DFT results

1. regular Si-N bond near the interface of Si3N4 on the polar faces of GaN, 1.1 Å into the amorphous Si3N4 from interface 2, the N face, (000-1), of GaN against Si3N4, total charge 0, reaction: Si-N + HF → Si-F + H-N: r²SCAN (remark: one path at one site in one model; the bonds that change differ from those named; may include a change elsewhere in the stack; not checked against measurements) forward reaction barrier 2.92 eV, backward barrier 3.24 eV, energy of the final state relative to the initial state -0.32 eV
2. Si dangling bond bonded to two O atoms and one Si atom near the interface between SiO2 and Si(110), 1.4 Å into the amorphous SiO2 from interface 1, total charge 0, reaction: Si-H → bare Si + H in a nearby bond: RPBE (remark: one path at one site in one model; the bonds that change differ from those named; a lower spin state wasn't relaxed; the same calculation in HSE06 missed its lab check) forward reaction barrier 2.99 eV, backward barrier 0.70 eV
3. C dangling bond (backed by three Si, a C adatom over a second-layer C) near the interface of nitrided SiO2 on the polar faces of 4H-SiC, 0.5 Å into the amorphous SiO2 from interface 1, the Si face, (0001), of 4H-SiC against nitrided SiO2, total charge +1, reaction: C-H + H on an anion → bare C + H2: HSE (remark: one path at one site in one model; the bonds that change differ from those named; an end point may not be fully relaxed; more than one step, with one saddle converged; the path dips below its start; the reactants have a lower arrangement; this method missed its lab check) forward reaction barrier 1.22 eV
4. near-interface oxygen vacancy in a-SiO2/a-InGaZnO4, 6.4 Å into the amorphous InGaZnO4 from interface 1, total charge 0, reaction: the O vacancy + H2 → 2 H on its cations: HISS (remark: one path at one site in one model; the reactants have a lower arrangement; not checked against measurements) forward reaction barrier 0.25 eV, energy of the final state relative to the initial state -1.30 eV
5. an O vacancy near the interface of amorphous HfO2 on amorphous InGaZn4O7, 1.8 Å into the amorphous InGaZn4O7 from interface 1, total charge +1, reaction: H in the O vacancy → the vacancy + H on a nearby anion: HISS (remark: one path at one site in one model; more than one step, with one saddle converged; not checked against measurements) forward reaction barrier 1.53 eV
6. Si•(Si₂O) dangling bond near the SiO2/Si0.75Ge0.25(001) interface with the Si0.75Ge0.25 held to the Si in-plane lattice, 0.7 Å into the Si0.75Ge0.25 from interface 2, total charge 0, reaction: Si-H → bare Si + H on a nearby anion: r²SCAN (remark: one path at one site in one model; the same calculation in HSE06 missed its lab check) forward reaction barrier 3.21 eV, backward barrier 0.58 eV, energy of the final state relative to the initial state 2.63 eV
7. near-interface regular Al–O bond, a-Al2O3 on a-In3GaZn2O8, 0.1 Å into the amorphous In3GaZn2O8 from interface 1, total charge 0, reaction: Al-O + H2 → Al-H + H-O: r²SCAN (remark: one path at one site in one model; not checked against measurements) forward reaction barrier 2.20 eV, backward barrier 0.97 eV, energy of the final state relative to the initial state 1.22 eV
8. regular Si-O bond near the interface of HfO2/SiO2 on Si(001), 1.7 Å into the amorphous SiO2 from interface 1, the upper (001) face of Si against SiO2, total charge 0, reaction: among the atoms of Si-O + H2, a step that breaks Hf-H and H-H and forms O-H and Si-H: RPBE (remark: one path at one site in one model; a more direct path may be much lower; not checked against measurements) forward reaction barrier 2.89 eV, backward barrier 0.90 eV
9. O vacancy close to the Ge(001)/GeO2 interface, 0.6 Å into the amorphous GeO2 from interface 1, total charge 0, reaction: Ge-Ge + H2O → Ge-OH + H-Ge: r2SCAN+rVV10 (remark: one path at one site in one model; an end point may not be fully relaxed; may include a change elsewhere in the stack; the path dips below its start; not checked against measurements) forward reaction barrier 0.53 eV, energy of the final state relative to the initial state -0.44 eV
10. Si dangling bond with back-bonds to two Si and one Ge near the interface between the HfO2/SiO2 bilayer and Si0.75Ge0.25(001) pseudomorphic to Si, 0.4 Å into the Si0.75Ge0.25 from interface 1, the upper (001) face of Si0.75Ge0.25 against SiO2, total charge +1, reaction: Si-H + H on an anion → bare Si + H2: HISS (remark: one path at one site in one model; the reactants have a lower arrangement; the same calculation in HSE06 missed its lab check) forward reaction barrier 1.27 eV, energy of the final state relative to the initial state 0.40 eV
11. an As dangling bond (backed by one As, one Ga and one In) near the interface of Al2O3 on As-terminated In0.5Ga0.5As(001), 1.4 Å into the In0.5Ga0.5As from interface 2, the lower As-terminated (001) face of In0.5Ga0.5As against Al2O3, total charge 0, reaction: among the atoms of As• + H2O, a step that breaks O-H and forms As-H: HSE (remark: one path at one site in one model; a more direct path may be much lower; the reactants have a lower arrangement; not checked against measurements) forward reaction barrier 0.25 eV
12. a regular Ga-O bond near the interface of amorphous HfO2 on amorphous InGaZnO4, 1.4 Å into the amorphous InGaZnO4 from interface 1, total charge 0, reaction: among the atoms of Ga-O + H2, a step that breaks Ga-H, Ga-H and O-H and forms Ga-H, Ga-H and O-H: RPBE (remark: one path at one site in one model; a more direct path may be much lower; not checked against measurements) forward reaction barrier 0.83 eV, backward barrier 1.27 eV